Calculated properties

Compound & Case & Theory & Remark & Hf 4f7/2 XPS peak position on a binding-energy scale zeroed at the adsorbate-free surface's vacuum level and calibrated with one measured line [eV] \\
\hline
bare monoclinic HfO2(-111) & surface Hf atom (bonded to 6 O, and to S of the adsorbate; 1.3 Å below the adsorbate-free surface's top heavy atom) beside reacted EtSH (split into C2H5S (on Hf) and H (on O)), coverage 0.76 per nm² & r²SCAN ΔSCF on r²SCAN+rVV10 geometries & its lab check passed, but had no case like this; its calibration, in a metal, may not carry over; other products may be lower; less sure for a transition metal in a compound & 21.38 \\